Calculated properties

compound & symmetry & case & theory & remark & result \\
\hline
F/H-terminated AlN(10$\bar{1}$0) (one F per surface Al, one H per surface N) & - & etch step *AlF + *NH + HCl(g) → *AlF-Cl + *NH-H (HCl splitting its H-Cl bond over AlF and NH), 0.93 nm² surface cell & HSE06-D3(BJ)//r2SCAN+rVV10 & - & calculated gap of the thin slab with its surface states (before the step) 6.05 eV; highest occupied level of the slab (before the step, relative to vacuum) -9.18 eV; lowest unoccupied level of the slab (before the step, relative to vacuum) -3.14 eV; calculated gap of the thin slab with its surface states (at the transition state) 6.04 eV; calculated gap of the thin slab with its surface states (with the products adsorbed) 6.03 eV \\
indium gallium zinc oxide (InGaZnO$_4$) & P2/m, monoclinic & gallium interstitial (Ga$_\text{i}$), ordered cations, spin moment of 0 μB in the +3 charge state and 1 μB in the +2 charge state, with the +3 state in a metastable geometry & hybrid DFT (HSE06) & the same atoms are lower as another defect; one charge is never the lowest (negative U); such barriers missed their lab check, and real ones can be far lower & classical capture barrier from the configuration-coordinate curves (hole capture at charge +2) 0.60 eV \\
amorphous SiO2 with 4.1 OH per nm² & - & etch step (*O)SiF3 + COF2(g) → *OCOF + SiF4(g) (COF2 breaking the last Si-O back bond; once the site has reacted with 2 HF), at the Si that starts bonded to F at 1.56, F at 1.57, F at 1.57 and O at 1.60 Å, whose 1.60 Å bond breaks, 1.45 nm² cell & r2SCAN+rVV10 & not checked against measurements; a better way to the gas may need less; one patch of a glass that a learned potential made; one site of one small amorphous model; the surface is metastable, as it has a lower form & desorption energy of the gaseous product 0.33 eV \\
TaNI$_4$ adsorbed on the N-terminated (10$\bar{1}$1) surface of ε-TaN & - & - & rev-vdW-DF2 & - & shortest bond from adsorbate Ta to surface N 2.06 Å; shortest bond from adsorbate Ta to surface Ta 2.90 Å; shortest bond from adsorbate I to surface Ta 2.81 Å; shortest bond from adsorbate N to surface Ta 2.11 Å; longest Ta-I bond length within the adsorbate 3.17 Å; Ta-N bond length within the adsorbate 1.89 Å \\
the gas-phase dissociative electron attachment e⁻ + SiCl3(NEtMe) → SiCl3⁻ + NEtMe & - & - & B2GP-PLYP-D3(BJ)//ωB97X-D3(BJ) & not checked against measurements & thermochemical threshold energy at 0 K 1.30 eV \\
isolated slab with 3 metal-atom layers built from bulk ferroelectric Pca21 ZrO$_2$ in the (001) orientation & - & polar along c, 1×2 lateral cell, O²⁻ excess on the positive face and equal deficit on the negative face, each 1 per 53 Å² & HSE06 on r2SCAN+rVV10 geometries & not checked against measurements; it may have no barrier to the lower form; only metastable; the k-mesh can miss a band edge & electron affinity (from the bulk band edge, polarization's positive face) 3.64 eV; electron affinity (from the bulk band edge, polarization's negative face) 2.87 eV \\
non-crystalline In–Ga–Zn oxide with [In]:[Ga]:[Zn] = 10:1:1 & - & In atom (bonded to 6 O at 2.10 to 2.36 Å), defect-free, melt-quenched sample 4 & LAK on r2SCAN geometries & such values missed their lab check, which had only other elements; a learned potential made the glass & quadrupole coupling C_Q of ¹¹⁵In -235 MHz \\
the reaction Ni(CH3N(CH3)CH2CHN(CH3)CH3)Cl2* → NiCl2* + CH3N(CH3)CH2CHN(CH3)CH3* on Si-terminated NiSi2(111) & - & - & harmonic transition-state theory on rev-vdW-DF2 & this method missed its lab check on barriers; the path may rise further; only an estimate, as no saddle converged & log10 of the forward rate constant in s⁻¹ (200 °C) 12.1; log10 of the forward rate constant in s⁻¹ (300 °C) 12.2; log10 of the forward rate constant in s⁻¹ (400 °C) 12.2; log10 of the backward rate constant in s⁻¹ (300 °C, per site at unit coverages) -2.6 \\